Relaxed structures from a DFT study of these cases:
- an In vacancy with added H near the interface of amorphous HfO2 on amorphous In2O3
- an In vacancy near the interface of amorphous HfO2 on amorphous In2O3

They can include metastable forms and reference structures, such as a clean host or a free molecule. Learned potentials proposed many of the starting structures, and made any amorphous part.

A periodic cell (HHf40In51O158, net moment 2 μB), relaxed in r2SCAN:
250
Lattice="11 0 0 0 11 0 0 0 26.2338" pbc="T T T"
O 9.513 7.112 0.205
Hf 7.702 8.146 0.18
O 5.844 9.459 0.228
Hf 5.615 5.459 0.318
O 0.012 4.593 0.426
In 1.838 5.712 0.545
O 3.93 6.442 0.506
In 9.837 0.239 0.601
O 1.071 0.815 0.562
O 7.733 0.882 0.729
O 2.734 3.683 0.983
O 2.815 9.654 1.095
In 5.74 0.329 1.383
In 0.785 2.916 1.419
In 4.343 8.273 1.424
O 3.793 1.265 1.584
O 6.534 7.167 1.628
O 8.685 9.315 1.627
O 9.922 1.986 1.866
In 10.742 8.306 1.875
In 7.942 2.853 2.044
O 5.596 4.579 2.093
O 1.536 7.231 2.077
In 2.147 0.128 2.436
O 6.119 1.996 2.639
In 4.206 3.045 2.703
O 1.05 4.738 2.921
O 8.267 4.701 3.037
O 0.224 10.154 3.052
O 5.65 10.112 3.18
O 1.402 1.932 3.279
In 7.506 9.117 3.293
O 4.291 7.428 3.386
In 6.491 5.902 3.452
In 10.172 5.295 3.614
O 10.029 7.417 3.7
In 2.381 6.394 3.794
In 10.318 1.38 3.881
O 8.281 1.945 4.078
O 3.537 4.456 4.198
O 2.737 10.487 4.448
In 6.389 0.885 4.544
O 7.152 7.54 4.498
O 4.395 1.928 4.642
O 10.448 3.373 4.738
In 1.593 3.573 4.677
In 4.283 8.958 4.854
O 7.952 10.365 4.893
In 0.854 9.541 5.011
O 2.293 7.991 5.308
O 6.45 4.924 5.399
In 8.344 3.531 5.508
O 1.311 5.547 5.604
In 8.978 7.49 5.601
O 10.796 0.437 5.662
O 9.277 5.457 5.705
In 4.841 3.615 5.828
In 3.259 0.796 6.078
O 5.164 10.577 6.13
O 6.732 2.316 6.218
O 1.922 2.528 6.444
O 10.421 8.83 6.451
In 9.077 10.524 6.595
O 4.672 7.776 6.654
In 2.676 6.659 7.028
In 10.801 4.923 7.068
In 6.08 6.2 7.136
O 7.617 7.78 7.165
O 4.233 5.069 7.279
O 9.701 3.047 7.419
In 0.413 1.556 7.515
O 4.257 2.177 7.515
O 1.976 10.824 7.53
In 5.857 9.195 7.798
In 6.082 1.245 7.858
O 7.522 10.668 8.047
O 1.627 4.992 8.179
O 10.237 0.035 8.335
O 10.165 6.454 8.381
In 3.026 3.547 8.521
In 0.444 9.198 8.513
O 7.308 5.031 8.598
O 1.795 7.642 8.669
O 4.898 10.741 9.024
In 8.298 7.066 9.068
O 6.092 7.615 9.175
In 8.763 3.38 9.336
O 1.604 2.091 9.371
In 2.828 0.296 9.46
O 6.728 2.208 9.61
O 9.63 8.824 9.727
In 0.762 6.016 9.793
O 10.526 4.264 9.944
In 8.793 10.772 9.903
In 6.069 4.318 10.187
O 4.069 3.996 10.254
O 1.428 10.01 10.303
O 9.441 1.665 10.643
In 5.812 0.551 10.839
O 7.155 9.892 11.031
In 0.459 2.843 11.112
O 7.995 7.034 11.185
O 3.759 7.345 11.177
In 5.867 7.841 11.238
O 3.808 0.81 11.266
O 7.873 4.066 11.264
O 1.675 4.848 11.522
O 0.541 7.282 11.54
In 2.227 8.6 11.517
In 9.648 8.131 11.742
O 5.805 5.736 11.768
In 3.697 5.369 11.944
In 8.353 2.4 12.399
O 6.742 1.075 12.585
O 9.342 9.936 12.732
O 1.278 1.897 12.84
In 3.345 2.061 12.807
O 10.216 3.696 12.798
In 7.754 5.573 12.805
In 0.254 5.565 12.993
O 4.416 3.716 13.144
O 5.71 8.734 13.182
O 9.517 6.764 13.444
O 2.89 9.058 13.423
In 7.251 10.157 13.4
O 10.432 9.572 13.676
O 9.252 1.63 14.089
O 7.207 3.601 14.096
O 3.934 6.112 14.159
O 1.23 4.326 14.41
O 3.694 0.993 14.532
Hf 0.051 2.627 14.479
O 6.724 6.092 14.54
In 2.156 10.537 14.615
H 10.755 10.929 14.619
O 0.832 6.807 14.747
Hf 4.357 8.127 14.664
Hf 5.377 4.398 14.796
O 0.383 0.512 15.123
O 8.212 8.83 15.06
O 6.894 0.368 15.207
Hf 10.177 8.05 15.204
Hf 7.942 2.294 15.566
Hf 2.379 5.563 15.556
O 1.038 8.885 15.579
O 9.656 3.671 15.679
O 3.511 3.905 15.9
O 5.766 8.35 16.002
O 3.643 9.842 16
Hf 4.875 0.673 16.178
O 5.84 2.667 16.164
O 9.238 6.554 16.332
O 3.199 7.283 16.302
Hf 7.09 6.988 16.363
O 0.929 2.412 16.487
O 9.108 0.924 16.62
O 5.645 5.432 16.648
Hf 8.022 10.197 16.608
O 10.012 9.472 16.892
Hf 9.327 4.767 17.302
Hf 2.226 8.65 17.349
Hf 0.04 0.857 17.417
O 1.682 5.101 17.386
O 7.951 3.275 17.468
O 6.143 10.739 17.503
O 3.63 1.214 17.618
Hf 2.517 3.17 17.621
O 7.772 8.441 17.79
O 1.45 10.486 17.839
Hf 6.173 4.071 17.957
O 0.63 7.573 18.107
O 7.567 5.694 18.201
O 4.342 3.503 18.52
O 10.566 4.491 18.79
Hf 9.893 8.655 18.806
O 8.418 10.456 18.814
O 1.449 1.735 18.926
O 10.04 1.621 19.054
O 3.13 9.083 19.142
Hf 6.511 9.705 19.153
Hf 2.886 0.208 19.366
Hf 1.171 5.879 19.351
O 5.788 7.877 19.372
O 2.085 3.939 19.632
O 3.115 6.293 19.573
O 9.04 7.21 19.874
O 4.899 10.73 19.942
O 6.092 4.503 20.05
Hf 0.203 2.986 20.142
Hf 7.112 6.428 20.171
O 10.46 9.935 20.227
Hf 8.898 0.65 20.434
Hf 4.05 3.717 20.5
Hf 3.994 7.706 20.489
O 7.166 1.828 20.589
O 0.48 7.46 20.63
O 3.635 1.746 20.751
O 7.152 10.276 21.06
O 0.25 4.952 21.183
O 1.894 10.792 21.184
O 9.542 2.534 21.346
O 8.389 5.166 21.262
Hf 5.588 0.812 21.543
O 5.445 6.675 21.48
Hf 0.822 9.133 21.716
Hf 7.418 3.52 21.822
Hf 9.868 6.557 21.821
O 1.059 2.508 21.993
O 3.157 4.742 21.977
O 7.774 7.628 21.962
O 2.759 8.109 22.018
O 5.333 2.887 22.133
O 9.303 0.153 22.365
O 9.994 8.552 22.617
O 4.223 10.958 22.727
Hf 2.436 1.091 22.825
Hf 8.028 9.582 22.873
Hf 1.288 4.475 23.023
O 6.436 4.806 23.179
O 0.639 6.494 23.2
Hf 10.201 1.827 23.285
Hf 6.46 6.825 23.343
O 6.756 0.345 23.504
O 8.168 2.784 23.497
Hf 4.417 4.415 23.601
O 6.15 8.854 23.621
O 0.78 0.629 23.806
O 2.974 2.836 23.814
O 1.145 9.067 23.799
O 9.201 6.299 23.857
O 4.536 6.459 23.922
O 10.72 3.695 24.012
Hf 2.615 7.333 23.978
O 2.482 5.248 24.506
Hf 5.02 10.32 24.524
Hf 10.472 7.89 24.655
O 8.584 9.033 24.781
O 3.119 0.438 24.863
O 3.525 8.924 24.878
O 9.342 1.149 25.012
Hf 7.418 1.804 25.105
In 9.405 4.831 25.376
O 6.88 6.566 25.381
O 4.989 3.882 25.48
O 5.481 1.131 25.583
O 1.291 7.407 25.595
Hf 1.791 10.073 25.566
In 3.547 2.243 25.872
O 7.827 3.638 26.188
O 10.871 9.486 26.228

A periodic cell (HHf40In51O158, net moment 2 μB), relaxed in r2SCAN:
250
Lattice="11 0 0 0 11 0 0 0 26.2338" pbc="T T T"
O 9.519 7.108 0.201
Hf 7.712 8.144 0.18
O 5.848 9.453 0.234
Hf 5.633 5.442 0.319
O 0.016 4.596 0.428
O 3.947 6.429 0.507
In 9.838 0.237 0.59
O 1.081 0.812 0.561
In 1.845 5.713 0.551
O 7.737 0.884 0.725
O 2.745 3.684 0.979
O 2.824 9.656 1.09
In 5.751 0.324 1.386
In 0.797 2.913 1.404
In 4.344 8.267 1.41
O 3.808 1.266 1.584
O 6.569 7.163 1.64
O 8.699 9.326 1.617
O 9.935 1.989 1.849
In 10.757 8.316 1.877
In 7.954 2.853 2.04
O 5.613 4.577 2.098
O 1.552 7.242 2.08
In 2.167 0.131 2.432
O 6.135 1.995 2.635
In 4.222 3.043 2.704
O 1.069 4.753 2.911
O 8.273 4.684 3.074
O 0.253 10.153 3.058
O 5.677 10.111 3.191
O 1.425 1.941 3.266
In 7.53 9.094 3.284
O 4.319 7.424 3.374
In 6.496 5.909 3.46
In 10.187 5.308 3.602
O 9.994 7.422 3.675
In 2.408 6.4 3.789
In 10.345 1.382 3.859
O 8.309 1.931 4.064
O 3.557 4.462 4.196
O 2.785 10.49 4.439
In 6.421 0.885 4.533
O 7.145 7.548 4.526
O 4.427 1.935 4.64
O 10.467 3.378 4.718
In 1.607 3.585 4.666
In 4.33 8.958 4.846
O 7.984 10.355 4.873
In 0.907 9.552 5.016
O 2.335 7.993 5.3
O 6.469 4.937 5.407
In 8.367 3.543 5.473
O 10.849 0.453 5.638
O 1.325 5.557 5.597
In 8.986 7.498 5.612
O 9.299 5.469 5.697
In 4.863 3.625 5.829
In 3.3 0.802 6.072
O 5.215 10.594 6.145
O 6.764 2.331 6.197
O 1.97 2.545 6.427
O 10.453 8.829 6.427
In 9.13 10.538 6.548
O 4.713 7.788 6.649
In 2.71 6.65 7.015
In 10.811 4.948 7.07
In 6.118 6.214 7.141
O 7.648 7.801 7.204
O 4.262 5.078 7.286
O 9.725 3.059 7.412
In 0.458 1.584 7.486
O 4.294 2.186 7.511
O 2.038 10.826 7.511
In 6.119 1.245 7.827
In 5.902 9.205 7.792
O 7.591 10.704 8.02
O 1.638 4.979 8.174
O 10.335 0.024 8.27
O 10.176 6.488 8.379
In 3.04 3.537 8.515
In 0.457 9.144 8.512
O 7.333 5.074 8.618
O 1.827 7.621 8.641
In 8.333 7.127 9.138
O 4.955 10.749 9.051
O 6.092 7.644 9.198
In 8.771 3.429 9.323
O 1.61 2.08 9.356
In 2.828 0.262 9.458
O 6.732 2.241 9.582
In 0.777 6.016 9.787
O 9.669 8.861 9.757
In 8.921 10.847 9.796
O 10.534 4.279 9.938
O 4.078 3.994 10.244
In 6.07 4.344 10.169
O 1.448 9.964 10.298
O 9.435 1.699 10.62
In 5.767 0.688 10.815
O 7.131 9.886 10.813
In 0.468 2.846 11.098
O 7.991 7.13 11.243
O 3.682 7.312 11.21
In 5.787 7.779 11.249
O 3.768 0.851 11.255
O 7.863 4.074 11.264
O 1.662 4.796 11.527
O 0.488 7.225 11.51
In 2.134 8.565 11.609
O 5.786 5.713 11.781
O 8.24 10.002 11.843
In 9.657 8.272 11.882
In 3.668 5.328 11.952
In 8.313 2.395 12.393
O 6.652 1.077 12.589
O 1.248 1.877 12.832
O 10.197 3.642 12.781
In 7.75 5.596 12.809
In 3.306 2.035 12.854
In 0.214 5.53 12.973
O 5.65 8.758 13.134
O 4.398 3.686 13.155
O 9.494 6.667 13.463
O 2.896 9.029 13.468
O 10.552 9.27 13.468
In 7.061 10.21 13.6
O 9.186 1.599 14.081
O 7.184 3.618 14.092
O 3.91 6.089 14.162
O 1.197 4.301 14.41
Hf 0.016 2.588 14.461
O 6.677 6.117 14.538
H 10.696 10.893 14.497
O 3.647 0.949 14.562
O 0.832 6.788 14.739
Hf 4.344 8.096 14.688
In 2.108 10.474 14.662
Hf 5.351 4.408 14.798
O 0.306 0.445 15.042
O 8.26 9.017 14.993
Hf 10.227 8.134 15.081
O 6.825 0.451 15.275
Hf 7.916 2.34 15.58
Hf 2.348 5.544 15.555
O 9.652 3.673 15.664
O 1.07 8.841 15.675
O 3.481 3.889 15.897
O 5.829 8.408 15.929
O 3.648 9.823 16.042
Hf 4.827 0.661 16.216
O 5.823 2.711 16.19
O 9.187 6.587 16.288
O 3.22 7.253 16.322
Hf 7.082 6.978 16.375
O 0.926 2.325 16.452
O 9.076 0.968 16.632
Hf 8.017 10.235 16.637
O 5.617 5.459 16.654
O 10.025 9.561 16.912
Hf 9.332 4.807 17.269
Hf 0.009 0.799 17.419
O 1.636 5.078 17.378
Hf 2.238 8.608 17.396
O 7.949 3.326 17.461
O 6.115 10.732 17.525
Hf 2.484 3.152 17.617
O 3.614 1.228 17.654
O 7.779 8.455 17.772
O 1.472 10.466 17.847
Hf 6.151 4.087 17.952
O 0.614 7.561 18.138
O 7.551 5.715 18.197
O 4.311 3.527 18.512
O 10.537 4.489 18.79
Hf 9.878 8.652 18.785
O 8.39 10.464 18.828
O 1.422 1.722 18.923
O 10.028 1.596 19.055
O 3.126 9.082 19.192
Hf 6.492 9.704 19.169
Hf 2.867 0.202 19.383
Hf 1.144 5.865 19.364
O 5.777 7.871 19.365
O 2.062 3.928 19.632
O 3.093 6.294 19.552
O 9.038 7.206 19.869
O 4.892 10.744 19.948
O 6.082 4.498 20.047
Hf 0.181 2.978 20.135
Hf 7.112 6.424 20.167
O 10.454 9.914 20.215
Hf 8.881 0.649 20.441
Hf 4.034 3.713 20.494
Hf 3.985 7.681 20.499
O 7.155 1.827 20.592
O 0.484 7.437 20.66
O 3.615 1.748 20.763
O 7.138 10.276 21.074
O 0.235 4.941 21.19
O 1.877 10.793 21.197
O 9.527 2.532 21.344
O 8.379 5.166 21.264
Hf 5.579 0.815 21.549
O 5.45 6.667 21.48
Hf 0.815 9.124 21.716
Hf 7.408 3.52 21.821
Hf 9.86 6.555 21.825
O 1.042 2.503 21.994
O 3.15 4.749 21.97
O 7.773 7.633 21.959
O 2.756 8.098 22.025
O 5.324 2.889 22.132
O 9.307 0.147 22.365
O 9.993 8.549 22.62
O 4.218 10.953 22.73
Hf 2.428 1.091 22.829
Hf 8.029 9.579 22.877
Hf 1.282 4.47 23.026
O 6.433 4.802 23.185
O 0.626 6.483 23.218
Hf 10.198 1.828 23.282
Hf 6.467 6.82 23.343
O 6.755 0.346 23.51
O 8.163 2.784 23.496
Hf 4.411 4.418 23.597
O 6.155 8.85 23.629
O 0.776 0.631 23.818
O 2.966 2.84 23.811
O 1.146 9.064 23.799
O 9.183 6.3 23.857
O 4.537 6.46 23.916
O 10.716 3.693 24.017
Hf 2.617 7.33 23.982
O 2.485 5.247 24.504
Hf 5.021 10.319 24.525
Hf 10.476 7.885 24.656
O 8.592 9.036 24.784
O 3.121 0.439 24.862
O 3.529 8.921 24.881
O 9.339 1.152 25.009
Hf 7.415 1.806 25.103
In 9.407 4.835 25.377
O 6.878 6.569 25.384
O 4.994 3.877 25.474
O 5.482 1.127 25.587
O 1.298 7.406 25.601
Hf 1.794 10.073 25.564
In 3.554 2.241 25.87
O 7.822 3.65 26.192
O 10.878 9.484 26.227

A periodic cell (HHf40In51O158, charge -2), relaxed in r2SCAN:
250
Lattice="11 0 0 0 11 0 0 0 26.2338" pbc="T T T"
O 10.91 9.518 0.034
O 9.53 7.179 0.248
Hf 7.731 8.203 0.195
O 5.879 9.525 0.215
Hf 5.505 5.572 0.293
O 0.003 4.617 0.406
In 9.86 0.272 0.596
O 1.096 0.856 0.573
O 3.86 6.574 0.598
O 7.754 0.906 0.726
In 1.789 5.774 0.655
O 2.73 3.734 0.995
O 2.843 9.695 1.13
In 5.753 0.401 1.361
In 0.78 2.95 1.419
In 4.424 8.388 1.544
O 3.796 1.318 1.581
O 6.506 7.317 1.696
O 8.695 9.384 1.657
O 9.929 2.013 1.862
In 7.957 2.906 2.02
In 10.71 8.396 1.954
O 5.571 4.7 2.074
O 1.477 7.308 2.167
In 2.154 0.172 2.459
O 6.111 2.085 2.604
In 4.193 3.143 2.668
O 1.02 4.792 2.88
O 8.251 4.761 3.022
O 5.657 10.147 3.115
O 0.232 10.217 3.137
O 1.388 1.977 3.286
In 7.515 9.149 3.325
In 6.502 5.98 3.461
O 4.285 7.544 3.495
In 10.158 5.362 3.62
O 9.9 7.464 3.712
In 10.299 1.406 3.884
In 2.383 6.501 3.852
O 8.265 2.002 4.041
O 3.493 4.587 4.165
In 6.352 0.969 4.506
O 2.74 10.554 4.468
O 4.321 2.089 4.575
O 7.116 7.611 4.578
O 10.429 3.424 4.697
In 1.576 3.638 4.657
O 7.947 10.445 4.881
In 4.317 9.069 4.987
In 0.887 9.668 5.157
O 6.435 5.035 5.407
O 2.3 8.069 5.384
In 8.329 3.571 5.496
O 1.25 5.609 5.576
O 10.699 0.481 5.687
O 9.258 5.482 5.7
In 8.937 7.507 5.688
In 4.812 3.75 5.789
O 5.158 10.833 6.009
In 3.233 0.92 6.064
O 6.695 2.411 6.155
O 1.817 2.566 6.426
O 10.383 8.859 6.46
In 9.003 10.528 6.643
O 4.712 8.015 6.795
In 10.773 4.902 7.066
In 2.644 6.71 7.052
O 4.193 5.216 7.211
In 6.044 6.319 7.172
O 7.634 7.84 7.308
O 4.236 2.363 7.404
O 9.648 3.038 7.365
O 1.894 10.85 7.431
In 0.34 1.527 7.526
In 5.996 1.279 7.74
O 7.448 10.751 8.036
O 1.605 4.977 8.144
In 5.886 9.196 8.236
O 10.164 0.001 8.391
O 10.138 6.43 8.359
In 2.958 3.522 8.543
O 7.345 4.997 8.563
O 1.715 7.623 8.634
In 0.287 9.096 8.599
O 4.654 10.899 8.814
In 8.304 7.005 9.186
O 5.939 7.278 9.179
O 1.53 2.05 9.338
In 8.694 3.357 9.298
In 2.641 0.193 9.478
O 6.594 2.266 9.523
O 9.535 8.761 9.738
In 0.737 5.946 9.79
O 10.501 4.188 9.874
In 8.667 10.697 10.027
In 6.031 4.404 10.136
O 4.033 4.088 10.193
O 6.526 9.723 10.375
O 1.353 9.864 10.352
O 9.315 1.703 10.58
In 5.621 0.615 10.695
In 0.362 2.771 11.12
O 3.661 0.898 11.204
O 7.828 4.123 11.249
In 5.674 7.82 11.226
O 7.925 7.202 11.254
O 3.536 7.336 11.287
O 1.625 4.712 11.528
O 0.378 7.096 11.461
O 5.732 5.735 11.782
In 9.667 8.309 11.941
In 1.914 8.519 11.853
In 3.625 5.332 11.979
O 8.829 10.2 12.082
O 6.667 0.994 12.392
In 8.236 2.404 12.358
In 7.726 5.686 12.742
O 1.184 1.721 12.786
O 10.169 3.56 12.826
In 3.233 2.019 12.877
In 0.193 5.439 13.026
O 4.393 3.646 13.139
O 5.754 8.664 13.17
O 9.494 6.694 13.436
O 0.19 9.018 13.358
In 7.193 10.15 13.355
O 3.06 9.076 13.502
H 9.5 0.503 13.859
O 9.243 1.431 13.986
O 7.156 3.356 14.072
O 3.98 6.066 14.183
O 1.408 4.086 14.334
Hf 0.152 2.555 14.537
In 1.913 10.424 14.513
O 3.591 0.88 14.55
O 6.791 5.896 14.582
O 0.812 6.545 14.746
Hf 4.418 8.112 14.733
Hf 5.375 4.293 14.801
O 8.572 9.104 14.798
Hf 10.466 8.1 15.068
O 6.844 0.343 15.151
O 0.453 0.61 15.255
Hf 2.392 5.528 15.529
Hf 7.879 2.208 15.628
O 9.607 3.551 15.575
O 6.062 8.348 15.846
O 1.177 8.914 15.766
O 3.549 3.85 15.923
O 3.767 9.75 16.078
Hf 4.807 0.544 16.157
O 5.869 2.635 16.237
O 9.26 6.491 16.286
O 3.303 7.205 16.339
Hf 7.172 6.832 16.396
Hf 8.055 10.077 16.515
O 9.07 0.848 16.603
O 0.826 2.547 16.646
O 5.678 5.38 16.689
O 10.043 9.464 16.928
Hf 9.417 4.697 17.219
Hf 0.075 0.768 17.341
O 1.742 5.106 17.399
Hf 2.307 8.627 17.353
O 8.005 3.244 17.467
O 6.183 10.678 17.458
O 3.613 1.179 17.603
Hf 2.536 3.149 17.632
O 7.825 8.371 17.761
Hf 6.215 4.016 17.983
O 1.467 10.435 17.987
O 7.642 5.627 18.223
O 0.686 7.548 18.161
O 4.382 3.449 18.558
O 10.593 4.495 18.789
Hf 9.942 8.642 18.791
O 8.435 10.405 18.831
O 10.068 1.586 19.029
O 1.496 1.713 18.972
Hf 6.54 9.699 19.126
O 3.202 9.064 19.227
Hf 2.899 0.193 19.381
Hf 1.202 5.87 19.353
O 5.832 7.86 19.408
O 2.111 3.929 19.647
O 3.164 6.251 19.625
O 9.094 7.186 19.888
O 4.959 10.801 19.892
Hf 0.226 2.963 20.109
O 6.126 4.501 20.073
Hf 7.165 6.421 20.168
O 10.477 9.906 20.262
Hf 8.941 0.624 20.406
Hf 4.066 3.719 20.512
Hf 4.029 7.675 20.534
O 7.204 1.826 20.587
O 0.536 7.443 20.69
O 3.646 1.749 20.809
O 7.154 10.271 21.073
O 0.277 4.949 21.2
O 1.928 10.773 21.226
O 9.578 2.525 21.329
O 8.411 5.172 21.308
Hf 5.614 0.817 21.519
O 5.505 6.655 21.542
Hf 0.849 9.125 21.742
Hf 7.446 3.512 21.819
Hf 9.902 6.564 21.831
O 1.082 2.503 22
O 3.192 4.755 22.003
O 7.82 7.644 21.965
O 5.373 2.892 22.142
O 2.802 8.067 22.082
O 9.33 0.153 22.36
O 10.026 8.554 22.654
O 4.271 10.95 22.727
Hf 2.478 1.091 22.82
Hf 8.054 9.588 22.868
Hf 1.312 4.481 23.026
O 6.483 4.781 23.24
Hf 10.244 1.817 23.258
O 0.61 6.473 23.268
Hf 6.56 6.8 23.372
O 6.803 0.329 23.53
O 8.215 2.776 23.486
Hf 4.452 4.424 23.615
O 6.192 8.832 23.649
O 0.819 0.62 23.808
O 3.006 2.843 23.828
O 1.174 9.052 23.838
O 9.142 6.324 23.882
O 10.745 3.686 24.009
O 4.62 6.444 24.047
Hf 2.658 7.327 24.038
O 2.514 5.259 24.506
Hf 5.061 10.323 24.528
Hf 10.49 7.898 24.692
O 8.616 9.068 24.802
O 3.153 0.443 24.869
O 3.557 8.938 24.903
O 9.384 1.141 24.999
Hf 7.459 1.79 25.085
In 9.411 4.804 25.33
O 4.966 3.931 25.528
O 6.902 6.598 25.459
O 5.498 1.178 25.563
O 1.309 7.414 25.637
Hf 1.829 10.084 25.581
In 3.545 2.267 25.874
O 7.883 3.605 26.165

A periodic cell (HHf40In51O158, charge -2), relaxed in r2SCAN:
250
Lattice="11 0 0 0 11 0 0 0 26.2338" pbc="T T T"
O 10.91 9.52 0.038
Hf 7.722 8.212 0.195
O 5.873 9.532 0.208
Hf 5.472 5.588 0.27
O 9.52 7.184 0.252
O 10.986 4.624 0.429
In 9.848 0.267 0.592
O 1.095 0.863 0.563
O 3.837 6.595 0.615
O 7.749 0.906 0.723
In 1.77 5.788 0.706
O 2.724 3.745 0.989
O 2.845 9.706 1.122
In 5.747 0.41 1.353
In 0.78 2.943 1.402
O 3.793 1.331 1.574
In 4.421 8.403 1.566
O 6.495 7.35 1.71
O 8.695 9.39 1.655
O 9.928 2.01 1.851
In 7.958 2.911 2.011
In 10.706 8.409 1.958
O 5.564 4.716 2.052
O 1.482 7.344 2.2
In 2.156 0.178 2.449
O 6.112 2.096 2.596
In 4.194 3.159 2.655
O 1.037 4.822 2.878
O 8.249 4.77 3
O 5.647 10.15 3.096
O 0.231 10.23 3.137
O 1.394 1.986 3.275
In 7.492 9.136 3.308
In 6.5 5.976 3.451
O 4.279 7.553 3.519
In 10.155 5.351 3.602
O 9.895 7.451 3.698
In 10.301 1.403 3.868
In 2.383 6.518 3.885
O 8.27 2.009 4.035
O 3.507 4.592 4.166
O 2.751 10.546 4.444
In 6.363 0.969 4.489
O 4.33 2.093 4.556
In 1.583 3.651 4.644
O 7.111 7.603 4.574
O 10.437 3.425 4.668
O 7.955 10.44 4.852
In 4.324 9.062 5.017
In 0.907 9.685 5.156
O 6.451 5.021 5.399
O 2.312 8.081 5.438
In 8.345 3.561 5.508
O 1.277 5.612 5.598
O 10.7 0.485 5.673
O 9.284 5.47 5.71
In 8.948 7.495 5.659
In 4.829 3.737 5.783
In 3.237 0.936 6.018
O 5.161 10.833 5.983
O 6.702 2.396 6.152
O 1.822 2.59 6.418
O 10.401 8.849 6.44
In 9.009 10.516 6.616
O 4.729 7.987 6.824
In 10.805 4.894 7.082
In 2.675 6.726 7.104
O 4.211 5.192 7.22
In 6.075 6.282 7.175
O 7.668 7.803 7.288
O 4.24 2.332 7.4
O 9.673 3.023 7.351
O 1.913 10.864 7.37
In 0.348 1.521 7.506
In 6.002 1.234 7.723
O 7.464 10.712 8.011
O 1.637 5.023 8.17
In 5.933 9.143 8.256
O 10.21 6.455 8.354
O 10.179 10.972 8.362
In 2.99 3.552 8.514
O 7.383 4.933 8.548
In 0.277 9.065 8.555
O 1.787 7.66 8.736
O 4.689 10.847 8.808
In 8.34 6.94 9.157
O 6.028 7.214 9.179
O 1.551 2.08 9.303
In 8.71 3.284 9.295
In 2.688 0.261 9.39
O 6.614 2.199 9.506
O 9.561 8.706 9.729
O 10.515 4.176 9.829
In 0.735 5.939 9.835
In 8.703 10.64 10.024
In 6.073 4.343 10.146
O 4.068 4.044 10.19
O 6.581 9.669 10.344
O 1.357 9.96 10.259
O 9.372 1.638 10.557
In 5.659 0.553 10.703
In 0.382 2.77 11.099
O 3.686 0.851 11.176
O 7.855 4 11.233
O 7.992 7.05 11.24
O 3.759 7.274 11.154
In 5.865 7.754 11.262
In 2.215 8.525 11.419
O 1.648 4.751 11.514
O 0.528 7.203 11.503
O 5.798 5.656 11.815
In 9.671 8.199 11.931
In 3.674 5.302 11.96
O 8.828 10.071 12.056
O 6.706 0.949 12.393
In 8.321 2.304 12.371
O 1.196 1.729 12.765
In 3.238 2.005 12.829
O 10.198 3.576 12.76
In 7.777 5.5 12.802
O 4.377 3.631 13.14
In 0.229 5.431 13.064
O 5.718 8.742 13.157
O 9.493 6.607 13.43
O 2.834 8.962 13.39
In 7.284 10.157 13.416
H 0.821 8.472 13.484
O 0 8.991 13.497
O 7.148 3.481 14.045
O 9.2 1.549 14.078
O 3.928 6.066 14.133
O 1.348 4.09 14.346
O 3.674 0.873 14.484
Hf 0.064 2.495 14.508
O 6.751 5.973 14.574
In 2.012 10.45 14.575
Hf 4.361 8.11 14.66
Hf 5.362 4.321 14.788
O 0.766 6.583 14.795
O 8.49 8.992 14.915
O 6.87 0.343 15.176
O 0.532 0.62 15.284
Hf 10.354 8.036 15.303
Hf 2.352 5.514 15.516
Hf 7.945 2.241 15.551
O 9.622 3.648 15.597
O 1.126 8.932 15.769
O 3.522 3.849 15.917
O 5.907 8.319 15.869
O 3.695 9.773 15.974
Hf 4.846 0.6 16.132
O 5.85 2.632 16.179
O 9.228 6.521 16.348
O 3.262 7.21 16.291
Hf 7.099 6.876 16.388
O 9.098 0.879 16.644
Hf 8.055 10.137 16.571
O 0.789 2.57 16.666
O 5.644 5.376 16.678
O 10.014 9.43 16.983
Hf 9.378 4.707 17.258
Hf 2.288 8.623 17.326
Hf 0.09 0.791 17.35
O 1.733 5.112 17.402
O 7.983 3.248 17.462
O 6.151 10.684 17.464
O 3.593 1.161 17.569
Hf 2.517 3.149 17.614
O 7.743 8.401 17.761
Hf 6.194 4.009 17.964
O 1.442 10.416 18.014
O 0.664 7.536 18.128
O 7.588 5.64 18.227
O 4.372 3.417 18.551
O 10.578 4.498 18.806
O 8.421 10.409 18.844
Hf 9.966 8.642 18.862
O 1.496 1.71 18.972
O 10.071 1.587 19.055
Hf 6.523 9.69 19.129
O 3.205 9.053 19.201
Hf 1.194 5.865 19.34
Hf 2.892 0.186 19.369
O 5.807 7.858 19.433
O 2.1 3.93 19.64
O 3.149 6.252 19.624
O 9.054 7.194 19.89
O 4.943 10.801 19.894
Hf 0.222 2.964 20.112
O 6.102 4.495 20.069
Hf 7.131 6.411 20.171
O 10.461 9.933 20.303
Hf 8.929 0.634 20.417
Hf 4.056 3.71 20.503
Hf 4.007 7.676 20.536
O 7.193 1.827 20.593
O 0.487 7.48 20.645
O 3.632 1.744 20.816
O 7.138 10.266 21.078
O 0.272 4.967 21.199
O 1.928 10.76 21.223
O 9.567 2.537 21.339
O 8.397 5.173 21.305
Hf 5.602 0.814 21.519
O 5.476 6.651 21.559
Hf 7.437 3.511 21.822
Hf 9.881 6.568 21.832
Hf 0.844 9.128 21.762
O 1.074 2.507 22
O 3.184 4.751 21.994
O 7.805 7.64 21.974
O 5.364 2.891 22.144
O 2.772 8.058 22.085
O 9.307 0.165 22.373
O 10.011 8.556 22.661
O 4.263 10.944 22.726
Hf 2.476 1.092 22.811
Hf 8.04 9.59 22.871
Hf 1.303 4.487 23.019
O 6.476 4.782 23.241
Hf 10.239 1.822 23.26
O 0.602 6.487 23.253
Hf 6.548 6.8 23.379
O 6.793 0.328 23.533
O 8.209 2.78 23.489
Hf 4.441 4.423 23.604
O 6.183 8.831 23.657
O 0.814 0.612 23.793
O 3.002 2.841 23.822
O 9.137 6.323 23.886
O 1.161 9.046 23.853
O 10.744 3.69 24.016
O 4.617 6.439 24.082
Hf 2.642 7.321 24.052
O 2.506 5.257 24.49
Hf 5.053 10.324 24.531
Hf 10.478 7.898 24.698
O 8.611 9.076 24.807
O 3.147 0.449 24.863
O 3.544 8.941 24.899
O 9.383 1.147 25.001
Hf 7.453 1.791 25.083
In 9.406 4.804 25.334
O 4.955 3.934 25.521
O 6.896 6.601 25.468
O 5.491 1.185 25.559
O 1.29 7.391 25.645
Hf 1.825 10.095 25.577
In 3.54 2.274 25.867
O 7.883 3.6 26.16
